Computed values

formula & space group & case & functional & remark & result \\
\hline
lutetium oxyiodide (LuOI) & P4/nmm, no. 129 & - & GW (G0W0@PBE) & doubtful & calculated band gap 4.45 eV \\
GaAlCO & P3m1 & +1.2% uniaxial strain along [0001] & MACE-MPA-0 (machine-learned potential) & doubtful: it relaxed to a cell whose proportions differ from the given one's by over 8% & energy relative to the unstrained cell 0.305 meV/atom; uniaxial stress, positive in tension 0.628 GPa \\